crystal	system	functional	remark	result
CH3CH2O adsorbed on Ru(0001) precovered with 1.3 PhEt per nm²	1.59 nm² cell, PhEt: ethylbenzene	r²SCAN+rVV10//rev-vdW-DF2	the same calculation in rev-vdW-DF2 missed its lab check on clean surfaces	formation energy (against CH4(g), H2O(g) and H2(g)) 0.94 eV
CHC adsorbed on Si-terminated Mo3Si(110)	-	rev-vdW-DF2	this method missed its lab check	formation energy (against CH4(g) and H2(g)) 2.81 eV
O interstitial in an amorphous In-Zn mixed oxide (In:Zn = 1:1 by moles of metal)	at a site where it rests at charge 0 as a peroxide ion, with O bonded to Zn at 2.16 Å, In at 2.18 Å, In at 2.30 Å, and O bonded to Zn at 2.16 Å, In at 2.16 Å, In at 2.39 Å, Fermi level at the conduction band minimum, against ½O2	r²SCAN	a learned potential made the glass; not checked against measurements, and a related check on crystals missed; a single hole may be bound too weakly; one site in one model; a lower form of another sort isn't counted	formation energy (charge -1) 0.57 eV
substitutional fluorine impurity (F_O) in amorphous InGaZnO4 prepared by melt quenching at 270 K/ps	E_F = E_CBM, chemical potentials from ½F2 and ½O2, O site with bonds of 1.84 Å to Ga, 2.05 and 2.18 Å to Zn and 2.14 Å to In before substitution	HSE06 (relaxed in HSE06)	a learned potential made the glass; not checked against measurements; one site in one model	formation energy (charge +1) -0.35 eV; formation energy (charge -1) 1.16 eV